Computed values

formula	system	functional	remark	⁶⁹Ga A-tensor eigenvalue of least magnitude [MHz]	middle principal value of A(⁶⁹Ga) by magnitude [MHz]	largest-magnitude principal value of the ⁶⁹Ga hyperfine tensor [MHz]
wurtzite GaN	Zn_Ga–V_N pair, charge +1, spin 1/2, about Cs symmetry, nucleus: Ga with 4 N at 1.93 to 1.98 Å, 3.08 Å from the atom with the most spin, mean of 2 alike	HSE06	this charge is never the stable one; rough, as it's sensitive to the k-mesh; the isotropic part lacks core polarization	27.1	27.5	32.8
monoclinic Ga2O3	Ca_Ga–Li_Ga pair, charge -2, spin 1/2, on the Ga site with 4 O at a mean 1.84 Å and the Ga site with 6 O at a mean 2.00 Å, about C1 symmetry, nucleus: Ga with 4 O at 1.78 to 1.89 Å, 3.01 Å from the atom with the most spin	HSE06	the isotropic part lacks core polarization	-6.33	-7.95	-7.98